π-SmBO$_3$ [C2/c] / r²SCAN / formation energy per atom: -3.34 eV/atom
Ga$_2$Pt$_6$Ni [C2/m] / r²SCAN / formation energy per atom: -0.37 eV/atom
La3SnO [Pm-3m] / r2SCAN+rVV10 / formation energy per atom: -1.72 eV/atom
NaCl-type YTe / r²SCAN / formation energy per atom: -1.52 eV/atom
Ta$_2$Ti$_5$Si$_2$N$_{10}$ [P-3m1] / r²SCAN / formation energy per atom: -1.61 eV/atom
SnSc$_4$S$_3$ [Pnnm] / r²SCAN / formation energy per atom: -1.65 eV/atom
RbB4N4 [P-6m2] / r²SCAN / formation energy per atom: -1.20 eV/atom
ZnCdO$_2$ [I-42d] / HSE / formation energy per atom: -1.26 eV/atom
GaNiS$_2$Cl [R3m] / r2SCAN+rVV10 / formation energy per atom: -0.87 eV/atom
CuPrO$_2$ [P6$_3$/mmc] / r²SCAN / formation energy per atom: -2.40 eV/atom
TiCu$_2$Si$_4$O$_{12}$ [C2/m] / r2SCAN+U+rVV10 / formation energy per atom: -2.59 eV/atom
Nb [Pm-3n] / r²SCAN / formation energy per atom: 0.10 eV/atom